{"compound": "MgZnO₂", "space_group": "P-4m2", "system": "-1% (001) biaxial strain", "method": "DFT (LDA)", "strain energy per atom [meV per atom]": 0.773, "direction-averaged in-plane stress σip (positive for tension) [GPa]": -1.064}
{"compound": "La3Ta2N3O4", "space_group": "I-4m2", "system": "-1.5% uniaxial strain along [110]", "method": "DFT-PBEsol", "cell volume per atom [Å3/atom]": 13.8}
{"compound": "ZrNF", "space_group": "F-43m", "method": "DFT-PBEsol", "remark": "doubtful", "mean nearest-neighbor separation [Å]": 2.232}
{"compound": "HgZnSSe", "space_group": "P3m1", "method": "PBE+D3(BJ)", "minimum optical phonon frequency ω_min at the Γ point (imaginary modes negative) [cm^-1]": 28.10}